DFT results

Cu$_3$GeO$_4$ (Cm) by rVV10 => formation energy -0.71 eV per atom
zirconium tungsten telluride ZrWTe$_4$ (Pc) by PW91 (remark: doubtful: it includes the strain energy of another functional's geometry) => formation energy -0.17 eV per atom
monoclinic NaSc₂CuO₄ (#12) by PBEsol (remark: doubtful: it includes the strain energy of another functional's geometry) => formation energy -2.56 eV per atom
K$_6$CSe (P$\bar{6}$m2) by PBEsol => formation energy 0.27 eV per atom
Mg2SSe (P3m1) by PET-OMat-S (machine-learned potential) => formation energy -1.33 eV per atom
calcium manganese oxide CaMn$_2$O$_4$ (C2/c) by PBE => formation energy -2.11 eV per atom
PdPtNi$_6$ intermetallic (P4/mmm) by optB88-vdW => formation energy -0.02 eV per atom
strontium zirconium lead oxide Sr$_2$ZrPbO$_6$ (P4/mmm) by SevenNet-l3i5 (machine-learned potential) => formation energy -2.41 eV per atom
CdBe4SSe4 (Imm2) by PET-MAD-S 1.6 (machine-learned potential) => formation energy -0.90 eV per atom
TaAgCo$_2$ intermetallic (P4/mmm) by PBEsol => formation energy 0.04 eV per atom
InGaSe3 (R-3c) by PW91 (remark: doubtful: it includes the strain energy of another functional's geometry) => formation energy -0.33 eV per atom
Al5BSb6 (P3m1) by PBEsol => formation energy 0.08 eV per atom